First-principles data

Crystal  Functional  Remark  Shortest Co-I distance, centre to ligand [Å]  Maximum centre–ligand Co–I bond distance [Å]  Central Co atomic charge from intrinsic atomic orbitals [e]  net Bader charge on the Co center [e]
gaseous CoI3  PBE0-D3(BJ)  a ground state's spin is unsure  2.425  2.548  0.98  0.86